Calculated properties

isolated system of one neutral phosphorus atom and one neutral yttrium atom, lowest electronic state found, relative to the separate atoms by scalar-relativistic LDA (remark: not checked against measurements) -> interaction energy (1.1 Å apart) 73.63 eV, interaction energy (1.2 Å apart) 47.03 eV, interaction energy (1.3 Å apart) 29.64 eV, interaction energy (1.4 Å apart) 18.45 eV, interaction energy (1.5 Å apart) 11.20 eV, interaction energy (1.6 Å apart) 5.993 eV
cubic Y2O3 (Ia-3), Si on Y's site, in its lowest form at each charge by DD-r2SCAN (remark: not checked against measurements) -> relaxation volume (charge -1, Fermi level at the valence band top) -0.8 Å³, relaxation volume (charge -1, Fermi level at the conduction band bottom) -5.4 Å³, slope of the formation energy with tensile biaxial strain in the (001) plane (charge -1, Fermi level at the valence band top, minimum over orientations) -14 meV/%, slope of the formation energy with tensile biaxial strain in the (001) plane (charge -1, Fermi level at the valence band top, maximum over orientations) 28 meV/%, slope of the formation energy with tensile strain under uniaxial stress along [110] (charge -1, Fermi level at the valence band top, minimum over orientations) -69 meV/%, slope of the formation energy with tensile strain under uniaxial stress along [110] (charge -1, Fermi level at the valence band top, maximum over orientations) 92 meV/%
Ru (ruthenium) (P6_3/mmc), pair of substitutional aluminum (replacing ruthenium) and interstitial hydrogen atoms, 96-site supercell, 4.28 Å apart, sharing 1 host neighbour, H beside 6 Ru by PBEsol on rescaled r2SCAN geometries (remark: not checked against measurements) -> binding energy (positive if they attract) -0.006 eV
Al (aluminum) (Fm-3m), pair of substitutional tungsten (replacing aluminum) and interstitial oxygen atoms, 108-site supercell by PBEsol on rescaled r2SCAN geometries (remark: not checked against measurements; takes r2SCAN's k-mesh correction, which is too large for this functional; may not be converged with the k-mesh; only an order of magnitude, with no vibrational entropy) -> log10 of the equilibrium pairing constant (the pairs' concentration over the product of the lone atoms', all per host atom, in dilute solution at 100 °C) 2.4, log10 of the equilibrium pairing constant (the pairs' concentration over the product of the lone atoms', all per host atom, in dilute solution at 400 °C) 1.9
C-for-O substitution in a freestanding monolayer of BiOCl by rev-vdW-DF2 (remark: such values missed their lab check) -> transition level above valence band (+2/-2) 1.63 eV, transition level below conduction band (+2/-2) 1.12 eV, transition level relative to the vacuum level (+2/-2) -6.03 eV
splitting of a free MoBr(CO)2 molecule into neutral Mo(CO)2 and Br fragments by B2GP-PLYP-D3(BJ)//ωB97X-D3(BJ) (remark: not checked against measurements; a ground state's spin is unsure) -> bond dissociation energy at 0 K 3.63 eV
reaction Ti(N(CH3)2)2Cl2(g) + 2 SiCl4(g) + 4 H2(g) → TiSi2(s) + 2 CH3NCH2(g) + 10 HCl(g) by ωB97M-V with measured sublimation enthalpies and rev-vdW-DF2's formation energy of the solid (remark: this method missed its lab check) -> reaction enthalpy at 298 K 9.43 eV
bare W(110), reaction [S]* + AlMe2(OiPr) → Me* + [S]AlMe(OiPr)* (AlMe2(OiPr) = isopropoxodimethylaluminium) at a full inhibitor layer of butanethiol (bound by BuSH → C4H9* + S* + ½ H2; 2.7 per nm²), 1.48 nm² cell, gas at 10 Pa by transition-state theory on optB88-vdW//r2SCAN+rVV10 (remark: not checked against measurements; an unconfirmed saddle; with estimated vibrations) -> log10 of the rate constant of the reaction from the adsorbed state in s⁻¹ (250 °C) 4.5